r2SCAN predicts that zinc-site rhenium (Re$_{\mathrm{Zn}}$) in indium gallium zinc oxide [#160] has a Q$_{Bader}$(Re), q = +5 of 2.99 e, a Q$_{Bader}$(Re), q = +4 of 2.75 e, a Q$_{Bader}$(Re), q = +3 of 2.47 e and a Q$_{Bader}$(Re), q = +2 of 2.11 e. PBEsol ΔSCF on r2SCAN geometries predicts that a defect pair of silicon-site phosphorus and silicon-site zirconium (P$_{\mathrm{Si}}$–Zr$_{\mathrm{Si}}$) in α-quartz silica (charge +1, atom: O with 1 P at 1.51 Å and 1 Zr at 2.03 Å, 1.5 Å from the defect) (remark: such values missed their lab check) has an E$_{B}$(O 1s) − E$_{B}$(O 1s, perfect crystal) of 1.44 eV. r2SCAN on r2SCAN+rVV10 geometries gives a Si atom (bonded to 3 Cl and Si, and to 2 O of the surface) of intact adsorbed Si2Cl6 on hydroxylated ($\bar{1}$11) face of monoclinic-phase HfO$_{2}$ bearing 2.3 terminal and 2.3 bridging OH groups per square nanometer (surface concentration Γ = 0.76 nm⁻²) (remark: partly dissociated, with a bond stretched by over 18%; at best metastable, as a reacted form is lower) a ground-state Bader charge of Si of 2.48 e, a Bader charge of Si with the core hole (hole charge included) of 1.68 e and a number of electrons gained by the adsorbate on core-hole formation from Bader analysis, which overestimates the charge transfer of 0.40.